crystal	space group	system	functional	remark	200 K lattice thermal conductivity [W m⁻¹ K⁻¹]	400 K lattice thermal conductivity [W m⁻¹ K⁻¹]	600 K lattice thermal conductivity [W m⁻¹ K⁻¹]
zinc-blende AlP	F-43m	interstitial Cu, charge +1, no free-carrier scattering, 1e20 defects/cm³	PBEsol (partly with r²SCAN force constants) + T-matrix and Boltzmann transport	the same calculation in r2SCAN missed its lab check on dopants that give free carriers; the defect's scattering is probably a little low	55.9	30.4	21.2
3C-silicon carbide	F-43m, #216	Sb-on-Si substitution, defect charge +1, concentration 1e20 cm⁻³, carrier-phonon scattering not included	r²SCAN + T-matrix and Boltzmann transport	this method missed its lab check on dopants that give free carriers; the defect's scattering is probably a little low; may not be converged in the phonon mesh	274	168	122
indium gallium zinc oxide	R3m, #160	Hf-on-Zn substitution, orientationally averaged, ordered configuration, 1×10²⁰ cm⁻³ defects in the +2 charge state, without scattering by free carriers	HSE06 (partly with r²SCAN force constants) + T-matrix and Boltzmann transport	the same calculation in r2SCAN missed its lab check on dopants that give free carriers; the defect's scattering is probably a little low; the real, disordered material conducts heat much less well	31.3	14.7	9.72
wurtzite AlN	P63mc	Fe on Al's site, charge +1, 4 unpaired electrons, no free-carrier scattering, 1e20 defects/cm³, averaged over directions	r²SCAN + T-matrix and Boltzmann transport	this method missed its lab check on dopants that give free carriers; the defect's scattering is probably a little low; leaves out scattering by the defect's spin or reorientation; sensitive to a small gap between the defect's levels	227	118	83.5
BN	F-43m	C on B's site, charge +1, no free-carrier scattering, 1e20 defects/cm³	HSE06 (partly with r²SCAN force constants) + T-matrix and Boltzmann transport	the same calculation in r2SCAN missed its lab check on dopants that give free carriers; the defect's scattering is probably a little low	1720	624	442
bixbyite indium oxide	-	Cr-on-In substitution, C2-symmetric In site, charge +1, 2 unpaired electrons, no free-carrier scattering, 1e20 defects/cm³	r²SCAN + T-matrix and Boltzmann transport	this method missed its lab check on dopants that give free carriers; the defect's scattering is probably a little low; leaves out scattering by the defect's spin or reorientation	20.9	9.21	6.16
B4 zinc oxide	-	Ni-on-Zn substitution, charge state +1, 3 unpaired electrons, free-carrier scattering neglected, defect concentration 1 × 10²⁰ cm⁻³, directionally averaged	PBEsol (partly with r²SCAN force constants) + T-matrix and Boltzmann transport	the same calculation in r2SCAN missed its lab check on dopants that give free carriers; the defect's scattering is probably a little low; leaves out scattering by the defect's spin or reorientation	71.7	30.2	18.1
cubic diamond (carbon)	-	As at a substitutional site, defect charge +1, concentration 1e20 cm⁻³, carrier-phonon scattering not included	r²SCAN + T-matrix and Boltzmann transport	this method missed its lab check on dopants that give free carriers	932	518	447
zinc-blende InP	F-43m	Si on In's site, charge +1, no free-carrier scattering, 1e20 defects/cm³	HSE06 (partly with r²SCAN force constants) + T-matrix and Boltzmann transport	the same calculation in r2SCAN missed its lab check on dopants that give free carriers; the defect's scattering is probably a little low	46.7	26.5	18.2
alpha-germanium	-	Sb at a substitutional site, defect charge +1, concentration 1e20 cm⁻³, carrier-phonon scattering not included	r²SCAN + T-matrix and Boltzmann transport	this method missed its lab check on dopants that give free carriers	73.7	37.5	25.0
wurtzite GaN	P63mc	La on Ga's site, neutral, 1e20 defects/cm³, averaged over directions	HSE06 (partly with r²SCAN force constants) + T-matrix and Boltzmann transport	the same calculation in r2SCAN missed its lab check; from a small supercell, whose images affect the defect strongly	124	75.6	56.4
α-gallium oxide	R-3c, #167	H-on-O substitution, q = +1, defect density 1×10²⁰ cm⁻³, without phonon-carrier scattering, orientational average	HSE06 (partly with r²SCAN force constants) + T-matrix and Boltzmann transport	the same calculation in r2SCAN missed its lab check on dopants that give free carriers; the defect's scattering is probably a little low	22.2	10.1	6.70